{"compound": "BiTaO4", "space_group": "I41/amd", "method": "MS0", "directional harmonic mean hole mass ⟨1/mh*⟩⁻¹ [m_e]": 0.710}
{"compound": "Al5P2AsSb2", "space_group": "Imm2", "method": "PBEsol", "directional harmonic mean hole mass ⟨1/mh*⟩⁻¹ [m_e]": 0.241}